Computed values

PtAu3, (110) film, about 8 Å thick ({100} on the underlying cubic axes), with Ag for the outermost Au by DFT-PBEsol => mean distance to the nearest neighbour 2.764 Å, height between the outermost atoms 6.139 Å, distance from a replaced site to the nearest atom of the rest of the film 2.802 Å
trigonal Zn3Cd5Se8 (#156), neutral Se vacancy (site 1 of 8), 48-atom cell, from the pure elements by DFT (r2SCAN) => formation energy 2.87 eV
monoclinic RhRb4O4 (#12) by vdW-DF-cx => largest spin moment on one atom 1.500 μB
Mn2Cr3FeO8 (R-3m) by DFT-PBEsol (remark: doubtful) => theoretical widest gap near the Fermi level 0.562 eV